Computed values

formula & symmetry & method & mean Hf-site bond distance (CN = 6) [angstrom] \\
\hline
ordered HfSe$_{0.75}$S$_{0.25}$ & No. 5 & r2SCAN & 2.684 \\
CrHf$_2$NbN$_4$ & No. 12 & PBEsol & 2.210 \\
Zr$_2$HfWN$_4$ & No. 12 & r2SCAN & 2.195 \\
HfSn$_3$TeS$_7$ & No. 6 & r2SCAN+D3(BJ) & 2.553 \\
ordered InHf$_{0.5}$Zr$_{0.5}$F$_5$ & No. 8 & PBEsol & 2.012 \\
HfSnPt2S8 & P2/m & r2SCAN+rVV10 & 2.543 \\
Hf$_2$MnSe$_3$S$_3$ & No. 8 & rVV10 & 2.613 \\